Computed values

DD-r2SCAN run on 4H-SiC, Sc–F defect pair (Sc_Si–F_C), in its lowest form at each charge (remark: not checked against measurements) finished: lowest eigenvalue of the elastic dipole tensor in charge state +1, with the Fermi level at the VBM (positive for lattice expansion) = 10.6 eV, P2 (principal elastic dipole components ordered P1 ≤ P2 ≤ P3, positive = expansive), q = +1, EF = E_VBM = 15.2 eV, largest principal value of the elastic dipole tensor in charge state +1 with the Fermi level at the VBM (positive for lattice expansion) = 23.3 eV
optB88-vdW//rev-vdW-DF2 run on AlH(CH3)2 adsorbed on Al-terminated RuAl(100) with 2.5 EtCp groups per nm² adsorbed beforehand, 1.61 nm² cell (remark: the search may have missed a lower arrangement of the layer; a rough estimate, and no saddle) finished: penetration energy of the molecule through the preadsorbed layer vs. gas phase = 0.25 eV
PBEsol run on hydroxylated monoclinic HfO2(001), with 7.6 bridging OH per nm², band of the O-H stretch of OH bonded to two Hf (one mode per cell) at the reacting site before the step O-H* + (O)2HfCl2* → (O)3HfCl* + HCl (earlier: HfCl4 binds at O-H and loses Cl as HCl, then the grafted group loses Cl as HCl to another O-H; one surface proton had also moved), 1.1 nm² cell (remark: not checked against measurements) finished: surface-normal component of the infrared intensity per cell = 6.5 km/mol
RPBE//rev-vdW-DF2 run on reaction Mo(CH2CHCH2)Cp(CO)2* → Mo(CH2CCH2)Cp(CO)2* + H* on Mo(321) precovered with 10.8 O per nm², 1.67 nm² cell (remark: the clean surface was searched harder than the layer; it binds differently on the clean surface) finished: transition-state energy relative to that on the clean surface, both referenced to the gas phase = 4.41 eV
RPBE run on CdS (P6_3mc, no. 186), wurtzite structure, in tension along [0001], other stresses relaxed (remark: the same calculation in r2SCAN missed its lab check) finished: ideal tensile strength (ITS, first local maximum in true stress) = 6.62 GPa
LAK on r2SCAN geometries run on amorphous In-Ga-Zn oxide (In:Ga:Zn = 2:1:1), Zn atom (bonded to 4 O; 2.91 Å from the defect) at interstitial H (charge -1; as a hydroxyl; nearest metals Ga at 2.4 Å, In at 2.5 Å, Ga at 2.7 Å, Zn at 2.7 Å and In at 2.7 Å) (remark: such values missed their lab check; a learned potential made the glass; metals trap two of the electrons, and in HSE06 such forms are almost never as stable as charge +1; includes a lasting rearrangement of the glass) finished: ⁶⁷Zn quadrupole coupling constant (C_Q) = 11.0 MHz
PBEsol run on hydroxylated α-cristobalite SiO2(101) (single silanols, 4.9 OH/nm²), band of the bend of OH bonded to Si (the lower in wavenumber of 2 such; one mode per cell) at the reacting site after the step O-Ru(EtCp)* + N2H4 → O-Ru(NHNH2)* + EtCpH (earlier: Ru(EtCp)(dmpd) binds at O-H and loses dmpd as Hdmpd; dmpd = 2,4-dimethylpentadienyl), 1.6 nm² cell (remark: such values missed their lab check in r2SCAN+rVV10; the product may have lower forms) finished: ω_harm = 1081 cm⁻¹
HSE06 on r2SCAN geometries run on amorphous indium gallium zinc oxide with an atomic ratio of In:Ga:Zn = 1:1:2, O atom (of a hydroxyl; neighbours Zn at 2.04 Å (which has 4 O), Zn at 2.07 Å (4 O), In at 2.36 Å (5 O); H at 0.966 Å; 0.97 Å from the defect) at an O vacancy holding two H (charge +2; as one H on metal and a hydroxyl; the missing O was bonded to 1 In, 1 Ga and 2 Zn; nearest metals Zn at 2.0 Å, Zn at 2.0 Å, In at 2.2 Å, Ga at 2.4 Å and Zn at 3.4 Å) (remark: such values missed their lab check; a learned potential made the glass) finished: C_Q(¹⁷O) = -6.78 MHz, asymmetry parameter η of the electric field gradient tensor = 0.25